DFT results

At the r2SCAN with spin–orbit coupling level, C₁₁H₁₃NO₃S in P-1 shows a valence-band spin splitting Δ_v of 0.00 meV, a k-linear spin-splitting coefficient of the valence band of 0.00 eV Å, a SOC-induced conduction-band spin splitting of 0.00 meV and a spin-splitting parameter α of the conduction band of 0.00 eV Å.